Computed values

Crystal & Space group & Method & Result \\
\hline
Na5AmO6 & C2/m & r²SCAN & americium 6d occupation number per atom 1.7; DOS-weighted average of E − E$_{VBM}$ over occupied Am 6d states -3.67 eV; americium 5f occupation number per atom 5.9; DOS-weighted average of E − E$_{VBM}$ over occupied Am 5f states -1.66 eV; oxygen 2p occupation number per atom 4.8; DOS-weighted average of E − E$_{VBM}$ over occupied O 2p states -2.37 eV \\
Hf3Ti3GaSb2 & P-62m & r²SCAN & gallium 4p occupation number per atom 2.7; band center ε_4p − E$_F$ of occupied Ga states -2.39 eV; antimony 5s occupation number per atom 1.4; band center ε_5s − E$_F$ of occupied Sb states -10.63 eV; antimony 5p occupation number per atom 3.7; band center ε_5p − E$_F$ of occupied Sb states -3.94 eV \\